Computed values

When a neutral W-on-Mo antisite (W_Mo) in ordered W₀.₅Mo₀.₅O₃ [P4mm, no. 99] (32-atom cell, from the pure elements) is calculated with DFT (PBEsol) (remark: doubtful), the defect formation energy is -0.79 eV.
We ran DFT-LDA on a neutral Mg interstitial in InGaMgO4 [R3m] (28-atom cell, from the pure elements) (remark: doubtful: it includes the strain energy of another functional's geometry) and found that its defect formation energy is 1.69 eV.
When a neutral Se vacancy (site 5 of 7) in Mo4Se7Te [P3m1] (36-atom cell, from the pure elements) is calculated with MACE-MPA-0+D3(BJ) (machine-learned potential), the defect formation energy is 2.96 eV.
We ran r2SCAN meta-GGA on a neutral O self-interstitial (Oᵢ) in CdO [P4₂/mnm, no. 136] (32-atom cell, O-rich) and found that its defect formation energy is 0.94 eV.
When a neutral Mo vacancy (V_Mo) in molybdenite (MoS₂) [P6₃/mmc, no. 194] (24-atom cell, S-rich) is calculated with vdW-DF-cx (remark: doubtful: it includes the strain energy of another functional's geometry), the defect formation energy is 3.49 eV.
We ran DFT (PBE) on a neutral Ti vacancy (V_Ti) (site 1 of 3) in CN₃Ti₄ [Pmmm, no. 47] (32-atom cell, from the pure elements) (remark: doubtful: it includes the strain energy of another functional's geometry) and found that its defect formation energy is 4.49 eV.
When a neutral Si vacancy (site 1 of 3) in Ge3Si [P3m1] (36-atom cell, Si-rich) is calculated with optB88-vdW (remark: doubtful: it includes the strain energy of another functional's geometry), the defect formation energy is 2.29 eV.
When a neutral Cd vacancy (V_Cd) (site 1 of 2) in Cd₃Se₂Te₂Zn [Cmm2, no. 35] (32-atom cell, from the pure elements) is calculated with MACE-MPA-0+D3(BJ) (machine-learned potential), the defect formation energy is 1.50 eV.
When a neutral Sn vacancy (V_Sn) in O₃Rb₂Sn₂ [R3̄m, no. 166] (28-atom cell, from the pure elements) is calculated with DFT-LDA (remark: doubtful: it includes the strain energy of another functional's geometry), the defect formation energy is 3.85 eV.
When a neutral Se vacancy in WSe2 [P63/mmc] (under -4.5% of biaxial strain in the (0001) plane, 24-atom cell, Se-rich) is calculated with PET-OMat-S+D3(BJ) (machine-learned potential), the defect formation energy is 2.75 eV.
When a neutral Ti vacancy in TiMo3N4 [P-6m2] (32-atom cell, from the pure elements) is calculated with RPBE (remark: doubtful: it includes the strain energy of another functional's geometry), the defect formation energy is 2.72 eV.
When a neutral Sn vacancy (V_Sn) in Ag₄In₂SbSn [Pmm2, no. 25] (32-atom cell, from the pure elements) is calculated with DFT (PBE), the defect formation energy is 0.09 eV.
We ran PET-OMAD-S (machine-learned potential) on the neutral N interstitial (Nᵢ) in Ag [Fm3̄m, no. 225] (27-atom cell, from the pure elements) and found that its defect formation energy is 3.23 eV.
We ran MACE-MPA-0+D3(BJ) (machine-learned potential) on a neutral Mg-on-Sr antisite in SrMg2Bi2 [P-3m1] (30-atom cell, from the pure elements) and found that its defect formation energy is 2.22 eV.
When a neutral Ni-on-Ta antisite (Ni_Ta) in NiSiTa [F4̄3m, no. 216] (24-atom cell, from the pure elements) is calculated with DFT (PBEsol), the defect formation energy is -0.34 eV.
When a neutral Ge vacancy (V_Ge) in GeO₂ [Pa3̄, no. 205] (24-atom cell, O-rich) is calculated with DFT (PBEsol), the defect formation energy is 5.26 eV.
When a neutral Al vacancy (V_Al) (site 1 of 3) in h-Al₂Ti (36-atom cell, Al-rich) is calculated with MACE-MPA-0 (machine-learned potential), the defect formation energy is 1.60 eV.
When a neutral Pd-on-Pt antisite (Pd_Pt) in PdPtSi₂ [Pmn2₁, no. 31] (32-atom cell, from the pure elements) is calculated with DFT (PBEsol) (remark: doubtful: it includes the strain energy of another functional's geometry), the defect formation energy is 0.27 eV.
When a neutral Mo vacancy (V_Mo) (site 1 of 2) in Mo₂S₇TeW₂ [P3m1, no. 156] (36-atom cell, from the pure elements) is calculated with r2SCAN+D3(BJ), the defect formation energy is 6.48 eV.
When a neutral N vacancy (V_N) in δ′-NNb (36-atom cell, Nb-rich) is calculated with DFT (PBEsol), the defect formation energy is 0.42 eV.
We ran PET-MAD-S 1.6 (machine-learned potential) on the neutral B interstitial (Bᵢ) in N₂NbZr [P6̄m2, no. 187] (36-atom cell, from the pure elements) and found that its defect formation energy is 4.07 eV.
We ran DFT-LDA on a neutral Nb self-interstitial (Nbᵢ) in beta-NNb₂ (27-atom cell, N-rich) (remark: doubtful: it includes the strain energy of another functional's geometry) and found that its defect formation energy is 9.71 eV.
When a neutral Se vacancy (V_Se) (site 2 of 3) in SSe₃TeZn₅ [Imm2, no. 44] (30-atom cell, from the pure elements) is calculated with PET-MAD-S 1.6 (machine-learned potential), the defect formation energy is 4.14 eV.
We ran DFT (PBEsol) on a neutral Ti vacancy (V_Ti) (site 2 of 2) in a sheet of BrClN₂Ti₂ (24-atom cell, from the pure elements) and found that its defect formation energy is 11.57 eV.